Crystal; Case; Functional; Remark; Electric quadrupole coupling constant C_Q of the O-17 nucleus [MHz]
InGaZnO4 with an amorphous structure; "O atom (bonded to 2 In, 1 Ga and 1 Zn; 3.35 Å from the defect) at an O vacancy holding one H (charge +1; as H on metal; the missing O was bonded to 3 In and 1 Ga; nearest metals In at 2.2 Å, Ga at 2.3 Å, In at 2.3 Å, In at 2.7 Å and Ga at 3.6 Å)"; LAK on r²SCAN geometries; "such values missed their lab check; a learned potential made the glass"; -2.06